amorphous 1:1:4 indium-gallium-zinc oxide, O atom (neighbours Ga at 1.90 Å (which has 4 O), Zn at 2.02 Å (5 O), Zn at 2.07 Å (4 O), Zn at 2.10 Å (5 O); 3.96 Å from the defect) at an O vacancy (charge 0; the missing O was bonded to 1 In, 1 Ga and 1 Zn; nearest metals Ga at 1.4 Å, Zn at 1.5 Å, In at 2.8 Å, Ga at 3.3 Å and Zn at 3.5 Å) | HSE06 ΔSCF on r²SCAN geometries (remark: not checked against measurements; a learned potential made the glass) | O 1s core-level shift (CLS) from the mean O binding energy in the pristine film: -0.25 eV
polar orthorhombic (Pca21) Hf0.5Zr0.5O2 with Al on 6.25% of the cation sites and compensating vacancies on 1.56% of the O sites, (111) film at -1% biaxial strain, one quasi-random Hf15Zr15Al2O63 cell, uniform polarization reversal through the tetragonal structure | LDA (remark: the same calculation in r2SCAN+rVV10 missed its lab check; the tetragonal structure is distorted; real films switch at far lower fields) | intrinsic coercive field for forward switching, from the steepest slope of the energy path: 13.4 MV/cm | E_c,int from the path's maximum slope, backward direction: 6.4 MV/cm